defect chalcopyrite zinc gallium telluride
functional: HSE06
κ_L along the highest-κ_L direction (BTE, HSE06, 300 K): 6.01 W/m-K
κ_L enhancement of the isotopically pure crystal over natural abundance at room temperature in HSE06: 2.31 %